Calculated properties

Compound	Space group	Case	Functional	Remark	Surface energy per unit area [J/m^2]
(11-20) intermetallic La3Pd2Ag surface	R-3c	11.5 Å thick	HSE06	doubtful: it includes the strain energy of another functional's geometry	0.82
(110) ordered Sr0.8Ca0.2Te surface	I4/mmm	6.6 Å thick	r2SCAN	-	0.32
(11-20) Sn2PbSe2Te surface	P3m1	4.3 Å thick	HISS+SOC	doubtful: it includes the strain energy of another functional's geometry	0.12
(101) intermetallic RhPdBi4 surface	P4/mmm	3.9 Å thick	LDA	doubtful: it includes the strain energy of another functional's geometry	0.71
BaCuAs (barium copper arsenide)	I41md	(110)-oriented surface, 6.2 Å thick	r2SCAN	-	0.57
(100) Ag3AsS4 surface	I-42m	14.1 Å thick	r²SCAN+D3(BJ)-ATM	-	0.49
(001) intermetallic BaY3Ru surface	Pmma	19.9 Å thick	r2SCAN	-	0.59
VPtB (vanadium platinum boride)	Cmcm	(001)-oriented surface, 5.8 Å thick	SevenNet-0 (machine-learned potential)	-	2.52
Zr2N (zirconium nitride)	I41/amd	(001)-oriented surface, 7.1 Å thick	PET-OMat-S (machine-learned potential)	-	1.58
Ni5Ga2Sb (nickel gallium antimonide)	I4/mmm	(100)-oriented surface, 3.7 Å thick	r2SCAN	-	1.44
MgC2	P42/mnm	(110) surface, 11.1 Å film	HSE06	-	0.74
Sc4TiN4 (scandium titanium nitride)	I4/m	(100)-oriented surface, 3.5 Å thick	PBEsol	-	1.95